First-principles data

[optB88-vdW//r²SCAN+rVV10] amorphous SiO2 surface with an OH density of 4.1 nm⁻², reaction O-H* + HfCp(NMe2)3 → O-Hf(C5H5)(NMe2)2* + HNMe2 (HfCp(NMe2)3 = (cyclopentadienyl)tris(dimethylamido)hafnium), 1.45 nm² cell (remark: r2SCAN+rVV10 missed its lab check on barriers; one patch of a glass that a learned potential made; the slab has a lower form): apparent activation energy relative to the separated reactants = -1.90 eV, largest barrier from any local minimum along the path = 0.22 eV
[optB88-vdW//r²SCAN+rVV10] bare Cu(111), reaction Ru(tmm)(CO)3 → Ru(tmm)(CO)2* + CO* (Ru(tmm)(CO)3 = tricarbonyl(trimethylenemethane)ruthenium) at a full inhibitor layer of acetylacetone (enol) (bound by Hacac → C5H7O2* + ½ H2; 2.7 per nm²), 1.48 nm² cell (remark: not checked against measurements; the inhibitors move aside, over an unknown barrier; the top may be a constrained point on the way into the layer): apparent activation energy relative to the separated reactants = 0.39 eV, change in transition-state energy due to the inhibitor (inhibited − uninhibited, most favorable site on each) = 0.43 eV